First-principles data

[optB88-vdW] ordered KBr0.5Cl0.5 (No. 123): formation energy = -2.10 eV/atom
[PBE] SrNi9P5 (P63/mmc): formation energy = -0.67 eV/atom
[PBE+D3] ordered Ge1.5Si1.5N4 (No. 146): formation energy = -0.54 eV/atom
[PET-MAD-S 1.6 (machine-learned potential)] Ga5P2As3 (Imm2): formation energy = -0.47 eV/atom
[PBE] ZrMn4P2 (zirconium manganese phosphide) (No. 136): formation energy = -0.74 eV/atom
[PET-MAD-S 1.6 (machine-learned potential)] Al3PAs2 (No. 36): formation energy = -0.65 eV/atom
[PBE] FeSi (iron monosilicide) (No. 225) (remark: not the ground state): formation energy = 0.31 eV/atom; vs lab value: FeSi (P213): formation enthalpy = -19.2 kcal/mol, or -0.416 eV/atom (298 K, listed as formation energy)
[PBEsol] Al2GaAs3 (aluminum gallium arsenide) (No. 119): formation energy = -0.39 eV/atom
[PBEsol] Pb6SSe3Te2 (No. 6): formation energy = -0.48 eV/atom
[PBE] Mg3SSeTe (No. 156): formation energy = -1.16 eV/atom
[TPSS] CdInAlS4 (cadmium indium aluminum sulfide), sheet (remark: doubtful: it includes the strain energy of another functional's geometry): formation energy = -0.72 eV/atom
[PBE] Ta3S4 (tantalum sulfide) (No. 12): formation energy = -0.94 eV/atom